Simulation summary

r²SCAN predicts that a Zn atom (bonded to 4 O; 3.82 Å from the defect) at an O vacancy holding one H (charge +1; as H on metal; the missing O was bonded to 1 In and 2 Zn; nearest metals Zn at 1.8 Å, Zn at 1.9 Å, In at 2.4 Å, In at 3.4 Å and Zn at 3.5 Å) in amorphous oxide of In and Zn in the atomic ratio 1:1 (remark: not checked against measurements; a learned potential made the glass; without the cell's charged background, about 0.2 eV higher per unit of positive charge; with the core hole its sign may differ) has an initial-state ΔBE(Zn 1s) vs. the Zn mean in the defect-free film of -0.26 eV and a Zn 1s binding energy shift in the initial-state approximation, relative to the same atom without the defect of -0.03 eV.